DFT results

With LAK on r²SCAN geometries, we obtain for a Ga atom (neighbours O at 1.81, 1.83 and 1.85 Å; H at 1.67 Å; nearest metal Ga at 2.83 Å; 1.67 Å from the defect) at an O vacancy holding two H (charge +2; as one H on metal and a hydroxyl; the missing O was bonded to 3 Ga; nearest metals Ga at 1.8 Å, Ga at 1.8 Å, Ga at 2.5 Å, Ga at 3.3 Å and Ga at 3.4 Å) in amorphous GaZnO_x (Ga/Zn = 5/1) (remark: such values missed their lab check; a learned potential made the glass) a quadrupole coupling C_Q of ⁷¹Ga of -15.6 MHz and a field-gradient asymmetry η of 0.11.